Computed values

Compound	Symmetry	Case	Functional	Result
lithium manganese tin sulfide (Li2MnSnS4)	No. 7	-	r2SCAN and HSE06	strongest infrared line 340 cm-1; strongest infrared line's intensity 381 km/mol; total infrared intensity 2562 km/mol; highest polar longitudinal frequency 416 cm-1
A15 Nb3Pt	Pm-3n	at 600 K	DFT-r2SCAN	median free path (heat carriers) 14 nm; median speed (heat carriers) 2.5 km/s; median lifetime (heat carriers) 6.1 ps
zinc cobalt aluminum oxide (ZnCoAl4O8)	No. 216	-	r2SCAN+U	mean on site force constant (Zn) 200 N/m; mean on site force constant (Co) 234 N/m; mean on site force constant (Al) 331 N/m; mean on site force constant (O) 279 N/m
Al2 Ba1 S6 Si1	No. 1	-	DFT-r2SCAN	strongest infrared line 455 cm-1; strongest infrared line's intensity 631 km/mol; total infrared intensity 4294 km/mol; highest polar longitudinal frequency 567 cm-1